Within PBE, U4Ga7Al6 [Im-3m] is found to have a density of 8.20 g/cm3, a cohesion energy of 3.95 eV atom⁻¹ and a total density of states (TDOS) at E_F of 0.91 per eV per atom.
Within r2SCAN, FOTl [Imm2, #44] is found to have a density of 9.77 g/cm3, a decomposition energy ΔE_d (compound minus competing phases) of 26 meV atom⁻¹ and a cohesion energy of 3.30 eV atom⁻¹. Experimentally, FOTl (cubic, I213) has a density of 9.9 g/cm³.
Within r2SCAN, copper zinc tin sulfide (Cu2ZnSnS4) [Pm, #6] is found to have a density of 4.72 g/cm3, a decomposition energy ΔE_d (compound minus competing phases) of 88 meV atom⁻¹ and a cohesion energy of 3.53 eV atom⁻¹. Measurements on Cu2ZnSnS4 (tetragonal) find a density of 4.55 g/cm³ (calculated from X-ray cell).
BBa2Se5Y [P-1, #2] was studied in r2SCAN+rVV10, where its density equals 5.07 g/cm3, its decomposition energy ΔE_d (compound minus competing phases) equals 49 meV atom⁻¹ and its cohesion energy equals 4.92 eV atom⁻¹.
Within r2SCAN, LiAgB2S4 [F222] is found to have a density of 2.40 g/cm3, a decomposition energy ΔE_d (compound minus competing phases) of 91 meV atom⁻¹ and a cohesion energy of 4.13 eV atom⁻¹.
Within r2SCAN, Ca3AsBr3 [Pm-3m] is found to have a density of 3.48 g/cm3, a decomposition energy ΔE_d (compound minus competing phases) of 6 meV atom⁻¹ and a cohesion energy of 3.92 eV atom⁻¹.
Within PBE, N9Si4W3 [P3m1, #156] is found to have a density of 7.12 g/cm3, a decomposition energy ΔE_d (compound minus competing phases) of 85 meV atom⁻¹, a cohesion energy of 6.45 eV atom⁻¹ and a total density of states (TDOS) at E_F of 0.11 per eV per atom.
Within r2SCAN, manganese nickel arsenide (MnNiAs) [Pnma, #62] is found to have a density of 7.53 g/cm3, a decomposition energy ΔE_d (compound minus competing phases) of 17 meV atom⁻¹, a cohesion energy of 3.98 eV atom⁻¹ and a total density of states (TDOS) at E_F of 0.24 per eV per atom.
chalcopyrite AgGaSe2 was studied in r2SCAN, where its density equals 5.60 g/cm3 and its decomposition energy ΔE_d (compound minus competing phases) equals -47 meV atom⁻¹. When AgGaSe2 (I-42d) is measured, the density is 5.71 g/cm³ (single crystal).
Within r2SCAN, neptunium oxide (NpO3) [Pnma, #62] is found to have a density of 6.94 g/cm3 and a cohesion energy of 6.19 eV atom⁻¹.
RbSrTe4 [P4/nbm] was studied in r2SCAN, where its density equals 4.87 g/cm3, its decomposition energy ΔE_d (compound minus competing phases) equals 43 meV atom⁻¹, its cohesion energy equals 2.95 eV atom⁻¹ and its total density of states (TDOS) at E_F equals 0.22 per eV per atom.
AsBrSr [Pnma, #62] was studied in PBE, where its density equals 4.74 g/cm3, its decomposition energy ΔE_d (compound minus competing phases) equals 48 meV atom⁻¹ and its cohesion energy equals 3.40 eV atom⁻¹.
tantalum cobalt telluride (Ta3CoTe) [Pmmn, #59] was studied in r2SCAN+rVV10, where its density equals 12.47 g/cm3, its cohesion energy equals 6.34 eV atom⁻¹ and its total density of states (TDOS) at E_F equals 0.563 per eV per atom.
Within PBE, Ni4Be2Al3 [I4/mmm] is found to have a density of 5.60 g/cm3, a decomposition energy ΔE_d (compound minus competing phases) of 28 meV atom⁻¹, a cohesion energy of 4.61 eV atom⁻¹ and a total density of states (TDOS) at E_F of 0.40 per eV per atom.
calcium lutetium hafnium oxide (CaLu2HfO6) [Pmc21, #26] (without spin polarization) was studied in r2SCAN, where its density equals 9.38 g/cm3 and its cohesion energy equals 7.02 eV atom⁻¹.
lutetium chromium silicide (LuCr2Si2) [I4/mmm, #139] was studied in r2SCAN, where its density equals 6.85 g/cm3, its decomposition energy ΔE_d (compound minus competing phases) equals -67 meV atom⁻¹, its cohesion energy equals 4.65 eV atom⁻¹ and its total density of states (TDOS) at E_F equals 0.43 per eV per atom.
cerium nickel silicide (CeNi5Si3) [Cmcm, #63] was studied in r2SCAN, where its density equals 6.96 g/cm3, its cohesion energy equals 5.27 eV atom⁻¹ and its total density of states (TDOS) at E_F equals 0.48 per eV per atom.
Within r2SCAN+rVV10, CrBrCl [Cmc21] is found to have a density of 3.79 g/cm3, a decomposition energy ΔE_d (compound minus competing phases) of 7 meV atom⁻¹ and a cohesion energy of 3.39 eV atom⁻¹.
yttrium fluoride (YF3) [Pm-3m, #221] was studied in PBE, where its density equals 2.88 g/cm3, its decomposition energy ΔE_d (compound minus competing phases) equals -913 meV atom⁻¹ and its cohesion energy equals 6.03 eV atom⁻¹. Experimentally, YF3 (Pnma) has a cohesive energy of 6.14 eV per atom (heats of formation). Experimentally, YF3 (orthorhombic YF3 type, Pnma) has a density of 5.069 g/cm³ (X-ray density, X-ray diffraction).
Within r2SCAN, 2H-SSeW [P63mc, #186] is found to have a density of 8.04 g/cm3, a decomposition energy ΔE_d (compound minus competing phases) of 8 meV atom⁻¹ and a cohesion energy of 5.23 eV atom⁻¹.
iron cobalt boride (FeCoB2) [P21/m, #11] was studied in r2SCAN, where its density equals 7.26 g/cm3 and its total density of states (TDOS) at E_F equals 0.37 per eV per atom.
Within rev-vdW-DF2, AgCO3 [C2/c, #15] is found to have a density of 4.78 g/cm3, a decomposition energy ΔE_d (compound minus competing phases) of -5 meV atom⁻¹ and a total density of states (TDOS) at E_F of 0.34 per eV per atom.
calcium magnesium antimonide (Ca2MgSb2) [P4/mbm, #127] (without spin polarization) was studied in r2SCAN, where its density equals 3.98 g/cm3, its cohesion energy equals 3.02 eV atom⁻¹ and its total density of states (TDOS) at E_F equals 0.46 per eV per atom.
Within r2SCAN, titanium ruthenium hydride (Ti3RuH8) [Pm-3m, #221] is found to have a density of 5.03 g/cm3, a decomposition energy ΔE_d (compound minus competing phases) of 22 meV atom⁻¹, a cohesion energy of 3.64 eV atom⁻¹ and a total density of states (TDOS) at E_F of 0.38 per eV per atom.